First-principles data

## Mg5P4Sr (P-3m1, trigonal)
DFT (PBEsol) results
cell volume per atom: 20.9 Å^3/atom

## TeSO6 (R-3)
PET-MAD-S 1.6 (machine-learned potential) results
elastic stiffness constant C44: 224.1 GPa
Poisson's ratio ν_H in the Hill approximation: 0.129
longitudinal wave speed c_L in a polycrystal: 8.129 km s⁻¹
transverse wave speed c_T in a polycrystalline solid: 5.307 km s⁻¹
θ_D^el: 818.5 K